First-principles data

PET-MAD-S 1.6 (machine-learned potential) gives SnSi₅Ge₅C [Pm, monoclinic] a longitudinal speed of sound in a polycrystal of 5.766 km/s, a transverse speed of sound in a polycrystal of 3.305 km/s and an elastic Debye temperature of 401.1 K. optB86b-vdW gives the (110) surface of CsCl-type CuSc (18.5 Å slab) a density of states within about 0.2 eV of the Fermi level of 0.831 states/eV per atom. GGA-PBE predicts that RbYS₂ (rubidium yttrium sulfide) [R-3m, rhombohedral] has an energy of formation of -1.90 eV per atom. r²SCAN predicts that a substitutional phosphorus impurity at the sulfur site (site 1 of 2) in Cd₃SSe₂ [Cm, monoclinic] (on 1 of 6 sublattice sites) has a substitution energy of 2.50 eV. HSE06@PBE gives a substitutional antimony impurity at the silicon site in alpha-quartz SiO₂ (on 1 of 9 sublattice sites) a calculated widest gap near the Fermi level of 3.380 eV, a calculated gap between filled and empty levels of 1.792 eV, a net spin moment of the cell of 1 μB and a largest spin moment on one atom of 0.204 μB. In experiments on undoped SiO2 (quartz, P3121), the band gap is 9.0 eV (approximate). GGA-PBE predicts that a thin film exposing the (010) face of GaAl₂As₃ (gallium aluminum arsenide) (thickness ≈ 12 Å, indexed as {110} in the underlying cubic cell) has an ionization potential of 5.15 eV. WC predicts that the (0001) surface of hcp Y (13.9 Å slab) has a work function of 3.31 eV. In experiments on Y (hcp, P63/mmc), the work function is 3.1 eV (polycrystal). GGA-PBE gives LaZr3Si4 [Pm] (under -0.75% of biaxial strain in the (001) plane (on the ordered crystal's own axes)) a density of states within about 0.4 eV of the Fermi level of 0.469 states/eV per atom. PET-OMat-S (machine-learned potential) predicts that NbTa₃Se₈ (niobium tantalum selenide) [C2/m, monoclinic] has a shear modulus (Hill average) of 52.88 GPa, a Young's modulus (Hill average) of 124.6 GPa, a highest zone-centre vibration of the computed cell of 256.6 cm⁻¹, a Poisson's ratio (Hill average) of 0.178, a longitudinal speed of sound in a polycrystal of 4.188 km/s and a transverse speed of sound in a polycrystal of 2.620 km/s. GGA-PBEsol gives the neutral carbon vacancy (next to 2 Nb and 4 Ti) in NbTiCN [I-4m2, tetragonal] (supercell size: 32 atoms, reference: pure elements) a defect formation energy of 1.23 eV. HSE gives the (11-20) surface of Ge₃Si [P3m1, trigonal] (slab thickness 10.0 Å, H-passivated) a calculated band gap of 1.76 eV. r²SCAN predicts that neutral indium on the selenium site in a sheet of In₂SeS (36-atom supercell) (remark: doubtful) has a net spin moment of the cell of 0.500 μB and a largest spin moment on one atom of 0.034 μB. GGA-PBE predicts that a substitutional platinum impurity at the nickel site in Fe-Co-Ni compound Fe₃Co₂Ni [P4/mmm, tetragonal] (Pt doping level: 25%) has a density of states within about 0.4 eV of the Fermi level of 0.885 states/eV per atom, a spin polarisation near the Fermi level of -59.50 %, a net spin moment of the cell of 48.58 μB and a largest spin moment on one atom of 2.778 μB. PBE0 gives the neutral tin vacancy (site 2 of 2) in Sn₃GeO₈ [Immm, orthorhombic] (24-atom supercell) a calculated gap between filled and empty levels of 1.948 eV, a net spin moment of the cell of 4 μB and a largest spin moment on one atom of 0.727 μB. GGA-PBE predicts that D023 Al₃Zr [I4/mmm, tetragonal] has a density of states within about 0.4 eV of the Fermi level of 0.271 states/eV per atom. GGA-PBEsol predicts that neutral sulfur on the lead site in galena (PbS) [Fm-3m, cubic] (Pb-rich case, periodic cell with 32 atoms) (remark: doubtful: it includes the strain energy of another functional's geometry) has a defect formation energy of 4.03 eV. GGA-PBEsol gives neutral niobium on the chromium site in cubic Laves phase Cr₂Nb (24-atom supercell) (remark: doubtful: the average over energy may be far from the value at the Fermi level itself, and can even change the other way) a density of states within about 0.4 eV of the Fermi level of 0.967 states/eV per atom. GGA-PBE predicts that Y₂GeSiO₇ [Cm, monoclinic] has a volume of 13.9 Å³ per atom. rev-vdW-DF2 gives a sheet of GeIn2Te4 [R3m] (1 layer) a density of states within about 0.2 eV of the Fermi level of 0.266 states/eV per atom. GGA-PBE predicts that the Co-Ir compound Co₃Ir [Pm-3m, cubic] (remark: doubtful: it includes the strain energy of another functional's geometry) has an energy of formation of 0.10 eV per atom. DFT-LDA gives Si substituting for Al in AlGaAs2 [I-4m2] (1 in 8) (remark: doubtful) a net spin moment of the cell of 0.002 μB and a largest spin moment on one atom of 0.000 μB. PET-MAD-S 1.6 (machine-learned potential) gives the (010) surface of RuVO₄ (ruthenium vanadium oxide) [Cmmm, orthorhombic] (9.9 Å slab) a surface energy of 0.88 J/m². r²SCAN gives the (100) surface of Mg-In compound MgIn₃ [I4/mmm, tetragonal] (4.6 Å slab) a work function of 4.08 eV. HSE06@PBE predicts that neutral germanium on the silicon site in Ge₃Si₃N₈ [P-6, hexagonal] (28-atom supercell) has a calculated widest gap near the Fermi level of 4.499 eV and a calculated gap between filled and empty levels of 4.499 eV. PBE+D3 gives neutral interstitial rubidium in Rb₂Cs₂Cl₃Br [Pmm2, orthorhombic] (+0.8% biaxial strain in the (100) plane ({110} in the parent tetragonal cell), 32-atom supercell) (remark: doubtful) a net spin moment of the cell of 0.000 μB and a largest spin moment on one atom of 0.000 μB. GGA-PBEsol gives the (001) surface of TiN (titanium nitride) (8.4 Å slab) a mean distance to the nearest neighbour of 2.023 Å, a distance between the film's outermost nuclei of 6.389 Å and a shortest distance between two atoms of 1.950 Å. GGA-PBE predicts that a (100) film of Mn2Fe3 (about 10 Å thick ({211} on the underlying cubic axes), with Cr for the outermost Mn) (remark: doubtful) has a work function of 4.23 eV. DFT-LDA predicts that the (001) surface of Pt2Mo-type VNi2 [Immm] (11.3 Å film) has a work function of 4.88 eV. GGA-PBE gives SiGe [P6₃mc, hexagonal] a calculated widest gap near the Fermi level of 0.294 eV and a calculated gap between filled and empty levels of 0.294 eV. When Si0.5Ge0.5 (alloy, amorphous) is measured, the optical gap is 1.45 eV (film, hydrogenated a-Si,Ge:H, about 50 at.% Ge, glow discharge, Tauc plot). GGA-PBEsol gives CsCl-type AgLi a lattice constant a of 3.110 Å, a density of 6.340 g/cm³, a mean distance to the nearest neighbour of 2.693 Å and a shortest distance between two atoms of 2.693 Å. In experiments on it, a = 3.174 Å (cubic) and the density is 5.99 g/cm³ (CsCl type). HSE06@PBE gives the (010) surface of MgZn₃O₄ (magnesium zinc oxide) [Amm2, orthorhombic] (11.7 Å slab) (remark: doubtful: the k-points may have missed a band edge, or a crossing of bands) an electron affinity of 6.12 eV. DFT-LDA predicts that a free-standing 2D crystal of InS (indium sulfide) [R3m, rhombohedral] (4L) has an ionization potential of 6.08 eV.